tetragonal Zr3Tc2Zn (#123); r²SCAN; net magnetic moment: 0.00 μB/atom
SrCu6As4 (I4/mmm), (103) surface; r²SCAN; work function: 3.46 eV
monoclinic Mn3Ga2O8 (#12); HSE06; calculated least direct gap: 2.52 eV; calculated band gap with spin-orbit coupling: 2.25 eV
half-Heusler LiZnN, (331) surface plane; r²SCAN (remark: may be polar); surface energy: 1.17 J/m2
hexagonal YHgIn (#186); r²SCAN; formation energy: -0.61 eV/atom
Hf3TiC4 (Cmmm); r²SCAN; shear modulus: 192 GPa; Young's modulus: 456 GPa
monoclinic Mg7Al22O40 (#8); r²SCAN; density: 3.60 g/cm³; energy above competing phases: 32 meV/atom; cohesive energy: 6.20 eV/atom
orthorhombic Hf3Zn5 (#63), (010) surface plane; r²SCAN; work function: 4.52 eV
monoclinic Rb2Ba2O3 (#12); diffusion Monte Carlo on cohesion (with LDA's fixed nodes); cohesive energy by diffusion Monte Carlo: 3.89 eV per atom
tetragonal AgCuZnGeTe4 (#82), (213) surface plane; r²SCAN; surface energy: 0.37 J/m2
tetragonal YPt2Zn4 (#136); r²SCAN; calculated band gap: 0.00 eV
MnCo2Sn3 (Cmmm); r²SCAN; largest atomic moment: 3.32 μB; magnetisation: 0.00 T; size of the spin polarisation at Fermi level: 0.00 %; lead of parallel spins over the best other order: -10 meV per magnetic atom
cubic Ti3TaN (#221); r²SCAN; formation energy: -0.80 eV/atom
tetragonal NaCaYCdF8 (#119); r²SCAN; shear modulus: 38 GPa; Young's modulus: 100 GPa
monoclinic TiNb5C6 (#12); r²SCAN; density: 7.30 g/cm³; energy above competing phases: -1 meV/atom; cohesive energy: 7.59 eV/atom; states at Fermi level: 0.35 per eV per atom
tetragonal Fe6AlGe (#123), (001) surface plane; r²SCAN; surface energy: 2.06 J/m2
SrCaF4 (I41/amd); the RPA on formation and cohesion (on r²SCAN's orbitals); cohesive energy by the RPA: 5.18 eV per atom; formation energy by the RPA: -4.18 eV per atom
perovskite YScO3; diffusion Monte Carlo on cohesion (with LDA's fixed nodes, against r²SCAN); correction by diffusion Monte Carlo to the cohesive energy: 0.06 eV per atom
orthorhombic Sc6Ni2Rh (#71), (121) surface plane, no spin; r²SCAN; surface energy: 1.50 J/m2
orthorhombic LaRhGe2 (#63); r²SCAN+rVV10; formation energy: -0.94 eV/atom
Ta3NiB3 (Cmcm), (041) surface, no spin; r²SCAN; surface energy: 3.54 J/m2
C15 CaAl2 (Fd-3m), (110) surface; r²SCAN; surface energy: 1.06 J/m2
orthorhombic V3Si2O8 (#64); HSE06; calculated band gap: 1.88 eV
D0a TiCu3, (102) surface plane; r²SCAN; work function: 4.33 eV